DFT results

With r2SCAN molecular dynamics, we obtain for the recoil ejection of HfF from the surface of amorphous HfO2 with 6.7 OH per nm², then modified (OH replaced by F: 5.0 per nm²) (kick along the outward normal to the group HfF as a whole with ligands that it shared with its neighbours, which has 5 Hf-O and 1 F-Hf bonds to the surface and whose Hf lies 4.36 Å below the highest atom, 1.19 nm² cell at 0 K, one trajectory after a recoil of 26.71 eV, the departing fragment being the kicked atoms with any ligands that hung on them, less any that have broken away) (remark: may be off, as the trajectory didn't conserve energy well; a learned potential made the glass) a rise of the departing fragment (at 241.3 fs) of 6.51 Å, a rise of the departing fragment (at 280 fs) of 7.00 Å, a rise of the departing fragment (at 322 fs) of 7.51 Å, a rise of the departing fragment (at 364 fs) of 8.01 Å and a rise of the departing fragment (at 410.5 fs) of 8.51 Å.